Calculated properties

DFT-HSE06 predicts that Hf2CN4 in P-3m1 (+3% biaxial strain in the (0001) plane) (remark: doubtful) has an energy relative to the unstrained cell of 20.89 meV/atom.
DFT (LDA) predicts that PbSiC$_{2}$ in Pmm2, orthorhombic (at a pressure of 1 GPa) (remark: doubtful) has a mean Fermi velocity of 6.825 10⁵ m/s.